Calculated properties

Task: estimate the RPBE//r2SCAN+rVV10 result for the reaction Si-O-H* + InMe3 → Si-O-InMe2* + CH4 (next cycle's ligand exchange; following O-H* + SiCl4 → O-SiCl3* + HCl and then O-SiCl3* + H2O → O-SiCl2(OH)* + HCl and then O-SiCl2(OH)* + H2O → O-SiCl(OH)2* + HCl and then O-SiCl(OH)2* + H2O → O-Si(OH)3* + HCl; the grafted Si is bonded to one O of the surface) on (101) face of α-cristobalite (SiO₂) bearing 4.9 single silanols (≡Si–OH) per square nanometre (periodic cell with a 1.63 nm² cross section) (remark: not checked against measurements).
Answer: adsorption energy before reaction (negative if bound) 0.07 eV, reaction energy (from the separated reactants to the separated products) -0.78 eV, reaction energy (from the separated reactants to the separated products, at the best site found) -1.15 eV, reaction energy (from the separated reactants to the adsorbed products, before desorption) -0.77 eV and desorption energy of the gaseous product -0.01 eV